SiO₂ (amorphous, surface OH: 4.1 nm⁻²), band of the O-H stretch of hydrogen-bonded OH bonded to Si (2 modes per cell) at the reacting site before the step O-H* + O-MoOCl3* → (O)2MoOCl2* + HCl (earlier: MoOCl4 binds at O-H and loses Cl as HCl), 1.5 nm² cell by r2SCAN+rVV10 (remark: not checked against measurements; one small patch, and a learned potential made the glass) → I_IR per cell (E ⊥ surface) 140 km/mol
Si(100)-(2×1), with one H on each dimer atom, band of the skeletal bend at C bonded to three C and Ru (the higher in wavenumber of 2 such; 2 modes per cell) at the reacting site after the step Si-H* + Ru(EtCp)(dmpd) → Si-Ru(EtCp)* + Hdmpd (dmpd = 2,4-dimethylpentadienyl), 1.2 nm² cell by rev-vdW-DF2 (remark: not checked against measurements; the product may have lower forms) → I_IR per cell (E ⊥ surface) 1.1 km/mol